When the etch step (*N)2(*NH)SiF + H2O(g) → (*N)2SiF(OH)···*NH2 (H2O adding across the Si-N back bond (to *NH)) on a-Si₃N₄ (NH₂ areal density = 4.3 nm⁻², NH areal density = 4.3 nm⁻²) (Si bound before reaction to one F (1.61 Å) and three N (1.70, 1.78 and 1.82 Å), 1.16 nm² in-plane cell) is calculated with HSE06-D3(BJ)//r²SCAN+rVV10 (remark: r2SCAN+rVV10 missed its lab check on barriers; its edge-sharing tetrahedra may be unusually reactive; one patch of a glass that a learned potential made; one site of one small amorphous model; other bonds change too; the surface is metastable, as it has a lower form), the reverse barrier is 4.02 eV.